Formula & Symmetry & Case & Method & Remark & Result & observed \\
\hline
LiBGeO$_{4}$ & I$\bar{4}$ & - & PET-OMAD-S (machine-learned potential) & - & average lattice thermal conductivity at 300 K 16.95 W/m·K; lattice thermal conductivity κ$_{⊥}$ (normal to c) at 300 K 17.00 W/m·K; phonon thermal conductivity along the c-axis at 300 K 16.86 W/m·K; directionally averaged lattice thermal conductivity at 300 K without isotope scattering 17.61 W/m·K & - \\
CsSnAs & P6$_{3}$mc & - & PET-MAD-S 1.6 (machine-learned potential) & doubtful & average lattice thermal conductivity at 300 K 1.354 W/m·K; lattice thermal conductivity κ$_{⊥}$ (normal to c) at 300 K 1.541 W/m·K; phonon thermal conductivity along the c-axis at 300 K 0.981 W/m·K; directionally averaged lattice thermal conductivity at 300 K without isotope scattering 1.364 W/m·K & - \\
MgAl$_{2}$O$_{4}$ spinel & Fd$\bar{3}$m & -2% strain applied along the [001] axis & PET-OMAD-S (machine-learned potential) & - & average lattice thermal conductivity at 300 K 30.60 W/m·K; lattice thermal conductivity κ$_{⊥}$ (normal to c) at 300 K 30.29 W/m·K; phonon thermal conductivity along the c-axis at 300 K 31.21 W/m·K; directionally averaged lattice thermal conductivity at 300 K without isotope scattering 30.96 W/m·K & unstrained MgAl2O4 (Fd-3m): thermal conductivity = 15 W/(m K) (ceramic); unstrained MgAl2O4 (spinel, Fd-3m): thermal conductivity = 0.15 W/(cm K) (single crystal, 298 K), thermal conductivity = 14.6 W/(m K) (298 K) \\
ordered Al$_{0.75}$Ga$_{0.25}$P & P$\bar{4}$3m & - & PBEsol & - & average lattice thermal conductivity at 300 K 39.37 W/m·K; directionally averaged lattice thermal conductivity at 300 K without isotope scattering 40.27 W/m·K & - \\